At the r2SCAN+rVV10 level, Sn2MgGeO4 [I4mm] shows a density of 5.235 g/cm³, a mean distance to the nearest neighbour of 2.059 Å, a lattice constant a of 5.262 Å, a lattice constant c of 9.126 Å, a mean distance from Sn to its 4 nearest neighbours of 2.185 Å and a mean distance from Ge to its 4 nearest neighbours of 2.047 Å.
At the r²SCAN level, Be2Zn2Te3S [Cm] shows a density of 5.058 g/cm³, a mean distance to the nearest neighbour of 2.363 Å, a lattice constant a of 13.25 Å, a lattice constant b of 4.025 Å, a lattice constant c of 7.050 Å and a β of the conventional cell of 100.2 °.
According to HSE, Zn2RuY3 [P4/mmm] has a volume of 21.9 Å³ per atom.
According to HSE06+D3(BJ), HfSnSe2Te2 [C2/m] (-1% biaxial strain in the (100) plane) has a density of states within about 0.2 eV of the Fermi level of 0.292 states/eV per atom, an energy relative to the unstrained cell of 1.116 meV/atom and a mean in-plane stress, positive in tension of -0.628 GPa.
According to rev-vdW-DF2, HfZrTi2P2 [I4mm] (remark: doubtful: it includes the strain energy of another functional's geometry) has a formation energy of -1.18 eV per atom.
At the HISS level, VNb4N5 [Amm2] shows a calculated band gap of 0.00 eV.
According to GGA-PBEsol, MgBeZnTe3 [P3m1] has a long-wavelength refractive index (mean over directions) of 2.705.
According to r2SCAN-L, MoZrN2 [P312] has a volume of 11.2 Å³ per atom.
According to M05, Cu2TeBr6 [R-3] (+1.2% [1-100] uniaxial strain) has a calculated smallest direct gap of 3.642 eV.
At the r²SCAN level, CaGeC [P4/nmm] shows a resistivity times mean free path, ρλ (along c) of 38.85 10⁻¹⁶ Ω m².
At the HSE level, ordered Ir2Ge0.5Si0.5 [P4mm] shows a volume of 14.6 Å³ per atom.
At the GGA-PBEsol level, In3Se2S2 [C2/m] (under biaxial strain of -1.5% in the (001) plane) shows a density of states within about 0.2 eV of the Fermi level of 0.183 states/eV per atom, an energy relative to the unstrained cell of 3.492 meV/atom and a mean in-plane stress, positive in tension of -1.635 GPa.